Pbcn ZrO2 (101) slab in vacuum (3 cation layers), indexed on a 5.0 × 5.6 × 5.2 Å cell, bare; r²SCAN+rVV10 (remark: not checked against measurements; the Pbcn crystal isn't quite a minimum; the film left that phase as it relaxed, and what it became depends on the search); average bond length in cation layer 1 from the surface with the higher vacuum level: 2.004 Å; average bond length in cation layer 2 from the surface with the higher vacuum level: 2.102 Å; average bond length in cation layer 3 from the surface with the higher vacuum level: 2.117 Å
a free-standing (111) film of 5 cation layers cut from polar orthorhombic (Pca21) Hf0.5Zr0.5O2, polar axis c, Hf and Zr in alternate planes, in-plane lattice relaxed, with areas as cut, bare; r²SCAN+rVV10 (remark: not checked against measurements); average bond length d_avg in cation layer 1 counted from the face on the positive side of the polarization: 2.110 Å; average bond length d_avg in cation layer 2 counted from the face on the positive side of the polarization: 2.123 Å; average bond length d_avg in cation layer 3 counted from the face on the positive side of the polarization: 2.124 Å; average bond length d_avg in cation layer 4 counted from the face on the positive side of the polarization: 2.125 Å; average bond length d_avg in cation layer 5 counted from the face on the positive side of the polarization: 2.107 Å